First-principles data

Y5Sc3As8 (R-3m), neutral Y vacancy (site 1 of 3), 32-atom cell, from the pure elements by DFT (r2SCAN) → defect formation energy 6.8 eV
SrCuZn2Ga (Imm2), (100)-oriented surface, film thickness 8.5 Å by r²SCAN+D3(BJ)-ATM → specific surface energy 1.1 J m-2